First-principles data

Within LDA, substitutional Pt on the Al site in zinc-blende AlSb (1 in 27) (remark: doubtful: it includes the strain energy of another functional's geometry) is found to have a substitution energy of 1.06 eV.
Within SG4, substitutional Bi on the Sn site in monoclinic SnSc<sub>3</sub>O [C2/m] (1 in 6) is found to have a substitution energy of 0.81 eV.
Substitutional Zn on the In site (site 3 of 7) in monoclinic In<sub>7</sub>N<sub>3</sub>P<sub>3</sub>As [Cm] (1 in 14) was studied in optB88-vdW (remark: doubtful: it includes the strain energy of another functional's geometry), where its substitution energy equals 0.14 eV.
Within MACE-MPA-0 (machine-learned potential), substitutional S on the N site (next to 6 W) in hexagonal MoW<sub>2</sub>N<sub>3</sub> [P-6m2] (1 in 12) is found to have a substitution energy of 2.10 eV.